First-principles data

According to r²SCAN, Ca10(O2)(PO4)6 (space group P-3) has a 1D u_rms(Ca) at 298 K of 0.087 Å, a 1D u_rms(P) at 298 K of 0.070 Å and a 1D u_rms(O) at 298 K of 0.103 Å.